Computed values

VSi3C4 in P3m1, No. 156, same cell size and shape as ZrSi3C4; DFT-PBE (remark: doubtful); density of states within about 0.2 eV of the Fermi energy 0.203 states/eV per atom; spin polarization ratio near the Fermi energy 39.66 %
MoZr4N5 in C2/m, No. 12, same cell size and shape as HfZr4N5; LDA (VWN); density of states within about 0.2 eV of the Fermi energy 0.461 states/eV per atom
ordered Hf0.75Ti0.25C in Cmmm, No. 65; DFT (LDA); density of states within about 0.2 eV of the Fermi energy 0.144 states/eV per atom
Li2AuSb in F-43m, No. 216, under uniaxial strain of +2.4% in the [111] direction, other dimensions fixed; revPBE; density of states within about 0.2 eV of the Fermi energy 0.078 states/eV per atom
Li4NiHg2Sn in R3m, No. 160, -0.8% axial strain in the [0001] direction; DFT-PBEsol; density of states within about 0.2 eV of the Fermi energy 0.332 states/eV per atom; strain energy per atom 0.326 meV atom⁻¹; tension-positive uniaxial stress -0.754 GPa
InAg3O2 in R-3m, No. 166, P = 7.5 GPa; DFT (r2SCAN); density of states within about 0.2 eV of the Fermi energy 0.168 states/eV per atom
rock-salt LaP; DFT (LDA) (remark: doubtful); density of states within about 0.2 eV of the Fermi energy 0.116 states/eV per atom
FeNi3 in Cmmm; revTPSS; density of states within about 0.2 eV of the Fermi energy 0.951 states/eV per atom; spin polarization ratio near the Fermi energy -68.12 %; largest atomic spin magnetic moment 2.730 μB [measured: FeNi3 (Cu3Au type, Pm-3m): ordered moment 2.99 μB (for Fe, ordered state)]
Cu3AsSe4 in I-42m, +1.5% uniaxial strain along [001]; DFT-PBEsol; density of states within about 0.2 eV of the Fermi energy 0.334 states/eV per atom; strain energy per atom 0.617 meV atom⁻¹; tension-positive uniaxial stress 0.636 GPa
CaZrBi2 in R-3m; DFT-PBEsol; density of states within about 0.2 eV of the Fermi energy 0.284 states/eV per atom; mean Fermi speed 5.475 10⁵ m/s
Ta2VN3 in P-6, -2.25% biaxial strain in the (0001) plane; LAK (remark: doubtful); density of states within about 0.2 eV of the Fermi energy 0.149 states/eV per atom
WRuAs2Cl2 in P-6m2, No. 187; PBE+D3(BJ); density of states within about 0.2 eV of the Fermi energy 0.481 states/eV per atom
CsKCa2P2 in Pmmm, No. 47; DFT (LDA); density of states within about 0.2 eV of the Fermi energy 0.313 states/eV per atom
ScTi3C4 in Cmmm, No. 65, -1.5% equibiaxial strain in (010); DFT-PBE; density of states within about 0.2 eV of the Fermi energy 0.259 states/eV per atom; strain energy per atom 8.012 meV atom⁻¹; mean in-plane stress σ∥ (positive = tensile) -8.337 GPa
B2 MgAg; DFT-PBEsol; density of states within about 0.2 eV of the Fermi energy 0.280 states/eV per atom; mean Fermi speed 12.72 10⁵ m/s; melting temperature Tm 1085 K [measured: melting point 820 °C]
YNbMo4 in F-43m, No. 216; DFT-PBE; density of states within about 0.2 eV of the Fermi energy 0.549 states/eV per atom
Fe5PtNi4 in P4/mmm, No. 123; DFT (LDA); density of states within about 0.2 eV of the Fermi energy 0.753 states/eV per atom; spin polarization ratio near the Fermi energy -34.14 %; largest atomic spin magnetic moment 2.521 μB
L12 SiNi3, same cell size and shape as PtNi3; DFT (r2SCAN) (remark: doubtful); density of states within about 0.2 eV of the Fermi energy 0.527 states/eV per atom; spin polarization ratio near the Fermi energy -36.67 %
rock-salt YS in Fm-3m; LAK; density of states within about 0.2 eV of the Fermi energy 0.453 states/eV per atom; mean Fermi speed 8.836 10⁵ m/s
Sn2Pb3Si3 in Pm, No. 6; DFT-PBE; density of states within about 0.2 eV of the Fermi energy 0.414 states/eV per atom
ordered Ta0.5Nb0.5N in Imm2, No. 44, +1% axial strain in the [001] direction; AM05 (remark: doubtful); density of states within about 0.2 eV of the Fermi energy 0.072 states/eV per atom
Ca3GeN in Pm-3m, No. 221; MS2; density of states within about 0.2 eV of the Fermi energy 0.728 states/eV per atom
SmMn2Si2 in I4/mmm, No. 139, -2% equibiaxial strain in (001); DFT (r2SCAN); density of states within about 0.2 eV of the Fermi energy 1.292 states/eV per atom; spin polarization ratio near the Fermi energy 43.04 %; largest atomic spin magnetic moment 5.340 μB
CoIrAl2 in Fm-3m; DFT (r2SCAN); density of states within about 0.2 eV of the Fermi energy 0.368 states/eV per atom; mean Fermi speed 3.449 10⁵ m/s
Nb3Sn in Pm-3m, +1.2% shear strain between [001] and [110]; DFT-PBEsol; density of states within about 0.2 eV of the Fermi energy 0.997 states/eV per atom; strain energy per atom 0.724 meV atom⁻¹; shearing stress 1.058 GPa
PdPb4 in Ccce, +1% uniaxial strain along [010]; DFT-PBE (remark: doubtful); density of states within about 0.2 eV of the Fermi energy 0.507 states/eV per atom
ordered W0.5Mo0.5N in P3m1, No. 156; DFT-PBEsol; density of states within about 0.2 eV of the Fermi energy 0.355 states/eV per atom
Se in C2/m, No. 12, P = 1.5 GPa; DFT-PBEsol (remark: doubtful: the k-mesh, or the interpolation on it, may be too coarse); density of states within about 0.2 eV of the Fermi energy 0.151 states/eV per atom; mean Fermi speed 6.225 10⁵ m/s
TiVSi2 in Pmmm, No. 47, shear strain of +1.2% between the [100] and [010] directions; DFT-PBE; density of states within about 0.2 eV of the Fermi energy 0.727 states/eV per atom; mean Fermi speed 3.714 10⁵ m/s; strain energy per atom 1.048 meV atom⁻¹; shearing stress 2.036 GPa
alpha-SnO in P4/nmm, -1.2% biaxial strain in the (001) plane; PBE+D3(BJ); density of states within about 0.2 eV of the Fermi energy 0.054 states/eV per atom; strain energy per atom 3.015 meV atom⁻¹; mean in-plane stress σ∥ (positive = tensile) -2.086 GPa
W3Ti2Al4 in C222, No. 21; DFT-PBEsol; density of states within about 0.2 eV of the Fermi energy 0.771 states/eV per atom
hcp Ag in P6_3/mmc, No. 194, initially HCP; DFT (r2SCAN); density of states within about 0.2 eV of the Fermi energy 0.266 states/eV per atom; mean Fermi speed 14.43 10⁵ m/s